Simulation summary

| Formula | Space group | System | Method | Remark | Lattice thermal conductivity within one 100 nm grain (a) [W/(m K)] | Lattice thermal conductivity within one 100 nm grain (b) [W/(m K)] | Lattice thermal conductivity within one 100 nm grain (c) [W/(m K)] |
|---|---|---|---|---|---|---|---|
| VYSe₄ | P1̄, no. 2 | at 300 K | r²SCAN+rVV10 | - | 1.6 | 1.2 | 0.47 |
| Nb₂RbPS₁₀ | Pc, no. 7 | at 300 K | r2SCAN meta-GGA | - | 0.27 | 0.23 | 1.1 |
| AuP | Imma, no. 74 | at 300 K | r2SCAN meta-GGA | - | 8.4 | 11 | 3.7 |
| ZnAlON | Pca21 | at 300 K | r2SCAN meta-GGA | - | 12 | 4.6 | 16 |
| BTe | R3̄m, no. 166 | at 600 K | r²SCAN+rVV10 | - | 21 | 21 | 0.62 |
| MnNiNd₂O₆ | P2₁/c, no. 14 | at 300 K | r²SCAN+U | - | 3.8 | 3.3 | 3.8 |
| PdSmKO₃ | C2/m, no. 12 | at 300 K | r2SCAN meta-GGA | - | 3.4 | 3.8 | 1.2 |
| IrPtSrO₆ | P312, no. 149 | at 300 K | r2SCAN meta-GGA | - | 7.3 | 7.3 | 2.4 |
| KAuO2 | Pmmm | at 300 K | r2SCAN meta-GGA | - | 22 | 1.8 | 1.9 |
| RhIn₂S₄ | Imma, no. 74 | at 600 K | r2SCAN meta-GGA | metallic, and in good metals electrons carry most of the heat; the lattice part leaves out scattering by electrons, so may be too high | 1.4 | 1.5 | 1.2 |
| nickel(II) sulfate | Cmcm, no. 63 | at 600 K | r²SCAN+U | - | 5.3 | 3.5 | 3.9 |
| AlSiS | R3̄m, no. 166 | at 300 K | r²SCAN+rVV10 | - | 22 | 22 | 1.3 |